{"formula": "monoclinic Ti₃SiO₈", "sg": "C2/m", "xc": "PBEsol", "remark": "doubtful", "mean electron mass [m_e]": 0.91}
{"formula": "tetragonal HfSnGe₂O₈", "sg": "I4̄", "xc": "PBE", "mean electron mass [m_e]": 0.29}
{"formula": "tetragonal La₂YAlO₆", "sg": "P4/mmm", "xc": "WC", "mean electron mass [m_e]": 0.63}
{"formula": "CdI2-type MgI₂", "sg": "P3̄m1", "xc": "PBE+D3(BJ)", "mean electron mass [m_e]": 0.47}
{"formula": "monoclinic ordered GeS₀.₅Se₀.₅", "sg": "P2₁/m", "xc": "LDA", "mean electron mass [m_e]": 0.18}
{"formula": "Ga5AlP4As2", "sg": "P3m1", "xc": "PBE", "mean electron mass [m_e]": 0.22}
{"formula": "tetragonal Mg₂Pb₃Se₅", "sg": "I4/mmm", "case": "uniaxial strain ε = -1.6% along [100]", "xc": "PBE", "mean electron mass [m_e]": 0.21}
{"formula": "Zr₃Cl₄F₂", "case": "ultrathin sheet", "xc": "PBEsol", "remark": "doubtful", "mean electron mass [m_e]": 0.93}
{"formula": "rhombohedral ScZnInO₄", "sg": "R3m", "case": "under biaxial strain of +0.75% in the (112̄0) plane", "xc": "r²SCAN", "mean electron mass [m_e]": 0.28}
{"formula": "monoclinic HfSn₃O₈", "sg": "C2/m", "xc": "PBEsol", "mean electron mass [m_e]": 0.26}
{"formula": "cubic BaTiO3", "sg": "Pm-3m", "case": "+1% uniaxial strain along [110], other dimensions held", "xc": "PW91+U", "mean electron mass [m_e]": 0.67, "measured": "unstrained BaTiO3 (phase not stated): electron mass 10 m_e (smallest effective mass, slightly oxygen-deficient)"}
{"formula": "rhombohedral ScAlO₃", "sg": "R3c", "case": "under biaxial strain of +3% in the (0001) plane", "xc": "PBE", "remark": "doubtful", "mean electron mass [m_e]": 3.73}
{"formula": "ordered SnSe₀.₅Te₀.₅", "case": "ultrathin sheet", "xc": "MS2", "remark": "doubtful", "mean electron mass [m_e]": 0.11}
{"formula": "tetragonal PbGeTi₂O₆", "sg": "P4/mmm", "xc": "PBEsol", "remark": "doubtful", "mean electron mass [m_e]": 0.63}
{"formula": "K2Te", "sg": "Fm-3m", "xc": "LDA (VWN)", "mean electron mass [m_e]": 0.28}
{"formula": "Be3CaO4", "sg": "I-42m", "xc": "r²SCAN", "mean electron mass [m_e]": 0.50}